With RPBE, we obtain for the (001) face of Cu3Ti-type Cu$_{3}$Sn a RPBE molecular adsorption energy of O$_{2}$ of -0.29 eV.
Calculations on the (10-10) surface of Pd2SnSb (P-6m2) with RPBE yield a RPBE molecular adsorption energy of O$_{2}$ of -0.64 eV.